DFT results

crystal  symmetry  functional  result  measured
BaPb₃  Pm3̄m  PBE  density ρ 9.25 g/cm3; energy relative to competing phases 10 meV atom⁻¹; cohesive energy Ec 3.05 eV atom⁻¹; D(EF) 0.26 per eV per atom  BaPb3 (Mg3In type, R-3m): density 9.62 g/cm³ (single crystal, X-ray density, single-crystal X-ray diffraction)
C₂N₂S₂Sr  C2/c  r²SCAN  density ρ 2.51 g/cm3; energy relative to competing phases 144 meV atom⁻¹; cohesive energy Ec 5.21 eV atom⁻¹  -
2H-I₂Pb  -  rev-vdW-DF2  density ρ 6.01 g/cm3; energy relative to competing phases -634 meV atom⁻¹  density 6.2 g/cm³ (300 K)
Cl₂KTl  P4/mmm  optB86b-vdW  density ρ 4.12 g/cm3; energy relative to competing phases 5 meV atom⁻¹  -
AgK₂Sb  P6₃/mmc  r2SCAN+rVV10  density ρ 4.04 g/cm3; energy relative to competing phases 88 meV atom⁻¹; cohesive energy Ec 2.34 eV atom⁻¹  -
Al₃C₂O₂Sc  R3̄m  r²SCAN  density ρ 3.48 g/cm3; energy relative to competing phases 80 meV atom⁻¹  -
O₄SbV  Pmn2₁  PBEsol  density ρ 3.91 g/cm3  O4SbV (P42/mnm): density 5980 kg/m³
Ac₂In₄IrTl₄  I4/mmm  r²SCAN  density ρ 10.41 g/cm3; energy relative to competing phases 34 meV atom⁻¹; cohesive energy Ec 3.30 eV atom⁻¹; D(EF) 0.43 per eV per atom  -
BaHg₂Tl₇  P4/mmm  r2SCAN+rVV10  density ρ 11.19 g/cm3; energy relative to competing phases 43 meV atom⁻¹; cohesive energy Ec 2.18 eV atom⁻¹; D(EF) 0.41 per eV per atom  -
MoSe₄W  P6̄m2  r²SCAN  density ρ 7.58 g/cm3; energy relative to competing phases 0 meV atom⁻¹; cohesive energy Ec 4.63 eV atom⁻¹  -
S₂ScY  P6̄m2  r²SCAN  density ρ 4.20 g/cm3; energy relative to competing phases 22 meV atom⁻¹; D(EF) 0.31 per eV per atom  -
AgBiLi  P6̄m2  PBEsol  density ρ 8.01 g/cm3; D(EF) 0.19 per eV per atom  -
HgIn₃  R3̄m  r²SCAN  density ρ 8.53 g/cm3; cohesive energy Ec 1.92 eV atom⁻¹; D(EF) 0.40 per eV per atom  -
CaMgSn2O6  R3  r²SCAN  density ρ 5.40 g/cm3; energy relative to competing phases 25 meV atom⁻¹; cohesive energy Ec 5.12 eV atom⁻¹  -
MgN₂W  P6₃/mmc  r2SCAN+rVV10  density ρ 10.19 g/cm3; energy relative to competing phases -225 meV atom⁻¹; cohesive energy Ec 6.09 eV atom⁻¹  -
CdCsLaTe₃  Cmcm  r2SCAN+rVV10  density ρ 5.40 g/cm3; energy relative to competing phases -20 meV atom⁻¹; cohesive energy Ec 3.68 eV atom⁻¹  density 5.404 g/cm³ (orthorhombic, calculated from X-ray cell)
β-CN₂Sr  R3̄m  optB86b-vdW  density ρ 3.11 g/cm3; energy relative to competing phases -355 meV atom⁻¹  -
O₂Ti  Cmmm  r²SCAN  density ρ 3.71 g/cm3; energy relative to competing phases 106 meV atom⁻¹; cohesive energy Ec 6.68 eV atom⁻¹  O2Ti (rutile, P42/mnm): density 4.2 g/cm³, cohesive energy 458 kcal/mol
AgNb₆Pt  Pm3̄  PBE  density ρ 10.07 g/cm3; energy relative to competing phases 83 meV atom⁻¹; cohesive energy Ec 6.37 eV atom⁻¹; D(EF) 1.22 per eV per atom  -
HfSbTc  I4/mmm  r²SCAN  density ρ 10.85 g/cm3; energy relative to competing phases -28 meV atom⁻¹; cohesive energy Ec 5.53 eV atom⁻¹; D(EF) 0.50 per eV per atom  -
HfBCl  P-3m1  r2SCAN+rVV10  density ρ 8.25 g/cm3; energy relative to competing phases 64 meV atom⁻¹; cohesive energy Ec 6.26 eV atom⁻¹; D(EF) 0.20 per eV per atom  -
CdLa₂S₄  I4̄2d  r2SCAN+rVV10  density ρ 5.30 g/cm3; energy relative to competing phases 67 meV atom⁻¹; cohesive energy Ec 5.13 eV atom⁻¹  CdLa2S4 (Th3P4 type, I-43d): density 5.19 g/cm³ (X-ray density)
La2NiZnI  P-6m2  r2SCAN+rVV10  density ρ 6.42 g/cm3; energy relative to competing phases -10 meV atom⁻¹; cohesive energy Ec 4.09 eV atom⁻¹; D(EF) 0.56 per eV per atom  -
alpha-YSF  P4/nmm  r²SCAN  density ρ 4.77 g/cm3; cohesive energy Ec 5.99 eV atom⁻¹  density 4.79 g/cm³ (tetragonal PbFCl type, X-ray density)
Ag₂Ba₂O  Ibam  HSE06  density ρ 5.18 g/cm3  -
cubic Nb₃Sn  -  r²SCAN  density ρ 8.85 g/cm3; energy relative to competing phases -69 meV atom⁻¹; cohesive energy Ec 5.87 eV atom⁻¹; D(EF) 1.38 per eV per atom  density 8.92 g/cm³
Ba₂Cl₂Se  P3̄m1  r2SCAN+rVV10  density ρ 4.18 g/cm3; energy relative to competing phases 36 meV atom⁻¹; cohesive energy Ec 4.70 eV atom⁻¹  -
Mg2Ni2In  P4/mbm  r²SCAN  density ρ 5.69 g/cm3; energy relative to competing phases 62 meV atom⁻¹; cohesive energy Ec 3.15 eV atom⁻¹; D(EF) 0.49 per eV per atom  -
AsHgPt₅  P4/mmm  r²SCAN  density ρ 17.93 g/cm3; energy relative to competing phases 23 meV atom⁻¹; cohesive energy Ec 4.67 eV atom⁻¹; D(EF) 0.39 per eV per atom  -
ISSm  Pmmn  r2SCAN+rVV10  density ρ 4.79 g/cm3; energy relative to competing phases 31 meV atom⁻¹  ISSm (rhombohedral, R-3m): density 5.25 g/cm³ (direct density measurement)
FHgTl  P4mm  optB86b-vdW  density ρ 8.99 g/cm3; energy relative to competing phases 124 meV atom⁻¹  -
Cd₂ClP₃  C2/c  r2SCAN+rVV10  density ρ 4.40 g/cm3; energy relative to competing phases -8 meV atom⁻¹; cohesive energy Ec 2.93 eV atom⁻¹  -